Simulation summary

Within TASK, V_O defect in the interface region of a-SiO2 on a-InGaZnO4, interface model 2 (interface 2, depth 2.1 Å into a-InGaZnO4, CN(Ga) = 1, CN(In) = 2, CN(Zn) = 1) (remark: one site in one model; one charge is only metastable; the glass itself may hold the carrier; not converged with the cell's size; a lower structure may be missing; the same calculation in HSE06 missed its lab check) is found to have a +2/0 trap level above the valence band edge of amorphous InGaZnO4 of 2.71 eV.
oxygen-vacancy–nitrogen complex near the interface of an amorphous Al2O3 film on amorphous InGaZnO4 (a-InGaZnO4 side of interface 1, d = 1.5 Å) was studied in r²SCAN (remark: one site in one model; a metastable level in HSE06; the glass itself may hold the carrier; includes a wider rearrangement of the stack; the same calculation in HSE06 missed its lab check), where its 0/-1 trap level above the valence band edge of amorphous InGaZnO4 equals 0.83 eV.
oxygen vacancy near the a-HfO2/a-InGaZnO4 interface (interface 1, depth 5.1 Å into a-InGaZnO4, CN(Ga) = 2, CN(In) = 1, CN(Zn) = 1) was studied in TASK (remark: one site in one model; one charge is only metastable; the defect moves or rebonds away from this site; not converged with the cell's size; a lower structure may be missing; the same calculation in HSE06 missed its lab check), where its +2/+1 trap level above the valence band edge of amorphous InGaZnO4 equals 3.72 eV.